Computed values

MACE-MPA-0 (machine-learned potential) gives cadmium yttrium niobium oxide (Cd<sub>2</sub>YNbO<sub>6</sub>) [Cc] a Voigt–Reuss–Hill shear modulus of 11.80 GPa, a Young's modulus E in the Hill approximation of 33.34 GPa, a VRH Poisson's ratio of 0.413, a longitudinal wave velocity of the polycrystalline aggregate of 3.832 km s⁻¹, a polycrystalline shear wave velocity of 1.474 km s⁻¹ and a Debye temperature from elastic wave velocities of 200.1 K.